Simulation summary

Within hybrid DFT (HSE06), Br on the S site in platinum monosulfide (PtS) (P4_2/m, no. 84) is found to have a (+1/0) CTL above the VBM of 1.21 eV and a (+1/0) CTL below the CBM of 0.04 eV.

Interstitial H in Ag2ScInO4 (P-3m1) was studied in hybrid DFT (HSE06), where its (+1/0) CTL above the VBM equals 2.13 eV and its (+1/0) CTL below the CBM equals 0.05 eV.

Within r2SCAN+rVV10 with HSE06 band edges, H at an interstitial site in ordered Cd0.5Zn0.5Se (Pmn2_1, no. 31) (in the growth that favours it most) is found to have a formation energy ΔEf with the Fermi level at the center of the bandgap of 1.78 eV.

Within r2SCAN+U+rVV10, Mn4SiO4(TeO3)Br2 (P21/m) is found to have an exfoliation energy of the unrelaxed monolayer of 57.9 meV Å⁻², a d_interlayer (bulk) of 12.76 angstrom and a d_min (interlayer, atom to atom) of 3.10 angstrom.

The (010) facet of β-lithium gallium oxide (LiGaO2 termination above LiGaO2) was studied in DFT (r2SCAN), where its occupied surface-state level above the bulk VBM equals 0.45 eV and its isotropic surface stress f (tensile positive) equals -0.6 N/m.

The (100) surface of LiBeP (P4/nmm) (ending in half a plane of LiBeP over LiBeP, from the bulk band edges) was studied in hybrid DFT (HSE06), where its E_vac − E_CBM equals 3.00 eV.

Within r2SCAN+rVV10, the (101) facet of bismuth tetrathiophosphate (BiPS4) (Ibca, no. 73) (BiS4 termination above S) is found to have a specific surface energy of 0.24 J/m2.

Within hybrid DFT (HSE06), a Cs self-interstitial in CsH3Mg (R-3m, no. 166) (remark: further charges may be stable) is found to have a (+1/0) CTL above the VBM of 3.59 eV and a (+1/0) CTL below the CBM of 0.09 eV.

Within DFT (r2SCAN), the (110) surface of Tl2AlF5 (Cmcm) (ending in half a plane of Tl over 2 F) is found to have an isotropic surface stress f (tensile positive) of 0.5 N/m.

S on the P site in beryllium diphosphide (BeP2) (C2/c, no. 15) (site 8f at 0.17 0.06 0.92) was studied in r2SCAN with HSE06 band edges, where its zero-phonon transition energy for hole capture by the q = 0 defect equals 0.95 eV, its reorganisation energy λ for hole capture by a centre of charge 0 equals 0.36 eV, its average vibrational quantum for hole capture by a center of charge 0 equals 30 meV, its lower bound on the electron–phonon coupling strength (Huang–Rhys S) for hole capture at defect charge 0 equals 11.8, its classical activation barrier to radiationless hole capture at a centre of charge 0 equals 0.25 eV and its emission maximum assuming radiative hole capture by a center of charge 0 equals 0.60 eV.

Within hybrid DFT (HSE06), C24H16Cd2N18 (P-1, no. 2) is found to have a calculated monolayer energy gap of 2.60 eV.

Within r2SCAN+rVV10, a dilute Mo solute in CaAuBi (F-43m) (remark: it replaces Ca; with a chemical potential of -2.34 eV for the replaced atom) is found to have a heat of solution ΔH_sol from the pure element of 2.74 eV.

Within r2SCAN with HSE06 band edges, interstitial La in La2Zr2O7 (C2/m) (remark: further charges may be stable) is found to have a zero-phonon transition energy for hole capture by the q = +2 defect of 3.85 eV, a reorganisation energy λ for hole capture by a centre of charge +2 of 0.74 eV, an average vibrational quantum for hole capture by a center of charge +2 of 61 meV, a lower bound on the electron–phonon coupling strength (Huang–Rhys S) for hole capture at defect charge +2 of 12.2, a classical activation barrier to radiationless hole capture at a centre of charge +2 of 3.27 eV and an emission maximum assuming radiative hole capture by a center of charge +2 of 3.11 eV.

Within DFT (r2SCAN), an isolated Si impurity in B4CaCo4La (P4/mmm, no. 123) (remark: it replaces B) is found to have a solution energy referenced to the solute chemical potential at saturation of 0.44 eV and a volume difference relative to the pure host of 4.0 Å³ per solute atom.

The (001) surface of GeV4S8 (I-4m2) (ending in 4 S over 2 V) was studied in DFT (r2SCAN), where its specific surface energy equals 0.33 J/m2.

The (010) facet of F7Sb2 (P2_1/m, no. 11) (F termination above Sb, from the bulk band edges) was studied in hybrid DFT (HSE06), where its E_vac − E_CBM equals 3.29 eV.